First-principles data

| crystal | symmetry | case | method | result |
|---|---|---|---|---|
| tristrontium tungstate | No. 14 | - | HSE06 | calculated minimum direct band gap 4.79 eV; density 6.13 g/cm^3; energy relative to competing phases -35 meV per atom |
| BaZr2O5 | Pnma | - | HSE06 | calculated minimum direct band gap 5.77 eV; calculated fundamental gap including spin–orbit effects 5.55 eV; density 5.35 g/cm^3; energy relative to competing phases 68 meV per atom |
| CdMn2O4 | I41/amd | face: (1 0 1) | r2SCAN | surface energy γ of the (101) face with its energetically favored termination 1.12 J/m2 |
| SnCdCu2Se2S2 | No. 5 | - | HSE06 | calculated minimum direct band gap 0.85 eV; calculated fundamental gap including spin–orbit effects 0.83 eV |
| MoSb2O6 | C2/m | - | r²SCAN+rVV10 | enthalpy of formation -1.66 eV atom⁻¹ |
| Zn3BeO4 | I-42m | - | an optimally tuned hybrid with spin-orbit coupling | calculated bandgap 4.28 eV |
| InYTe3 | No. 40 | - | r²SCAN+rVV10 | V/N 37.9 Å³/atom |
| ordered CaZr0.5Ti0.5GeO5 | No. 2 | (100) surface | r2SCAN | γ_surf 0.99 J/m2 |